DFT results

r2SCANh predicts that SiAsS (P-1) has a formation energy from the elements of -0.38 eV/atom.
G0W0 from r2SCAN gives LiBiO$_3$ (No. 56) (start: r²SCAN) a smallest direct quasiparticle gap from G0W0 on top of r2SCAN of 1.72 eV and a G₀W₀/r²SCAN gap difference E$_g$(direct) − E$_g$(fundamental) of 0.02 eV. Experimentally, it has an optical gap of 1.8 eV (diffuse reflectance).